{"compound": "sapphire (Al2O3)", "system": "N_O–V_O pair, charge state 0, C1 symmetry", "method": "r2SCAN", "average distance between the defect N atom and 4 neighboring Al atoms [angstrom]": 1.863, "total spin moment m_spin [μ_B]": 1}